Se substituting for P (Se$_{\mathrm{P}}$) in indium phosphide (InP) was studied in r2SCAN+rVV10 with HSE06 band edges + a hydrogenic model with r2SCAN's band mass (remark: this method missed its lab check), where its E(+1/0) - E$_{VBM}$ equals 1.41 eV and its donor ionization energy (+1/0) equals 0.01 eV. When InP (F-43m) is measured, the defect level below the conduction band is 7 meV (for Se, donor). Within DFT-HSE06, a substitutional Si dopant (Si$_{\mathrm{Te}}$) in tellurium-I (remark: an unsure finite-size correction; not converged with the cell's size; spin-orbit coupling matters here, and is left out; this method missed its lab check) is found to have an E(0/-2) - E$_{VBM}$ of 0.08 eV and an E$_{CBM}$ - E(0/-2) of 0.65 eV. Within DFT-HSE06, In on Hf's site next to a vacancy of O in monoclinic HfO2 (space group P21/c) (on the O site with 3 Hf neighbours at a mean 2.08 Å, net spin 1 μB at charge 0 and 0 μB at charge -1) (remark: one charge is never the lowest (negative U)) is found to have an acceptor ionization energy (0/-1) of 3.28 eV and an E$_{CBM}$ - E(0/-1) of 2.44 eV. Au in an interstitial position (Au$_{\mathrm{i}}$) in 2H-tungsten disulfide was studied in DFT-HSE06 (remark: a lower state may be missing; spin-orbit coupling matters here, and is left out; less sure for a partly filled d or f shell; a charge may not be stable; this method missed its lab check), where its E(+1/0) - E$_{VBM}$ equals 1.33 eV, its donor ionization energy (+1/0) equals 0.26 eV, its acceptor ionization energy (0/-1) equals 1.34 eV and its E$_{CBM}$ - E(0/-1) equals 0.25 eV. Within r2SCAN+rVV10+SOC, vacant Hf site in free-standing monolayer 1T-HfSe$_{2}$ (remark: one charge is never the lowest in HSE06 (negative U); such values missed their lab check) is found to have an acceptor ionization energy (0/-1) of 0.56 eV, an E$_{CBM}$ - E(0/-1) of 0.23 eV, a (0/-1) charge transition level relative to the vacuum level of -5.16 eV, an E(-1/-2) - E$_{VBM}$ of 0.48 eV, an E$_{CBM}$ - E(-1/-2) of 0.30 eV and a (-1/-2) charge transition level relative to the vacuum level of -5.24 eV. Ga on Mo's site in 3R-MoS2 (space group R3m) was studied in DFT-HSE06 (remark: not checked against measurements), where its acceptor ionization energy (0/-1) equals 0.29 eV, its E$_{CBM}$ - E(0/-1) equals 1.05 eV, its E(-1/-2) - E$_{VBM}$ equals 0.75 eV and its E$_{CBM}$ - E(-1/-2) equals 0.59 eV. Zn in an interstitial position (Zn$_{\mathrm{i}}$) in α-silicon nitride was studied in DFT-HSE06 (remark: a lower state may be missing; the guest may have taken a host atom's site; the carriers may be the host's own; a charge may not be stable; the host's gap may be too narrow; this method missed its lab check), where its E(-3/-4) - E$_{VBM}$ equals 5.65 eV and its E$_{CBM}$ - E(-3/-4) equals 0.49 eV. Within DFT-HSE06, N on O's site in amorphous In-Ga oxide (In:Ga = 3:1) (at an O site originally bonded to Ga at 1.82 Å, In at 2.23 Å, In at 2.24 Å) (remark: a learned potential made the glass; not checked against measurements, and a related check on crystals missed; one site in one model) is found to have an E(+1/-1) - E$_{VBM}$ of 1.79 eV. one excess Tl atom in organosilicate low-k dielectric (SiCOH) with 1/4 of bridges as CH$_{2}$ (average of the lowest-energy sites of the cells) was studied in r2SCAN+rVV10 on r2SCAN geometries (remark: not checked against measurements; the glass is a bond-switching model; a charge between them is left out, as it didn't stay on the guest; inside a band), where its E(+3/+1) - E$_{VBM}$ equals -0.13 eV. Within DFT-HSE06, interstitial O in amorphous Ga-Zn oxide (Ga:Zn = 5:1) (at a site where it rests at charge 0 as a peroxide ion, with O bonded to Ga at 1.94 Å, Ga at 2.03 Å, and O bonded to Ga at 1.91 Å, Ga at 2.08 Å) (remark: a learned potential made the glass; not checked against measurements, and a related check on crystals missed; one site in one model) is found to have an E(0/-2) - E$_{VBM}$ of 1.51 eV. Within DFT-HSE06, the N_Zr substitutional defect in freestanding single-layer β-ZrNCl (remark: one charge is never the lowest in HSE06 (negative U); such values missed their lab check) is found to have an E(+1/0) - E$_{VBM}$ of 1.89 eV, a donor ionization energy (+1/0) of 1.00 eV, a (+1/0) charge transition level relative to the vacuum level of -5.54 eV, an acceptor ionization energy (0/-1) of 1.35 eV, an E$_{CBM}$ - E(0/-1) of 1.54 eV and a (0/-1) charge transition level relative to the vacuum level of -6.08 eV. The Si-vacancy pair (Si$_{\mathrm{In}}$–v$_{\mathrm{Ga}}$) in CuAu-I ordered In$_{0.5}$Ga$_{0.5}$As (ordered phase of the alloy, minimum-energy defect configuration at each q) was studied in DFT-HSE06 (remark: not checked against measurements), where its E(-1/-2) - E$_{VBM}$ equals 0.38 eV, its rate of change with pressure of E$_{T}$ − E$_{V}$ for the (-1/-2) level equals -10 meV/GPa and its rate of change with pressure of E$_{C}$ − E$_{T}$ for the (-1/-2) level equals 114 meV/GPa.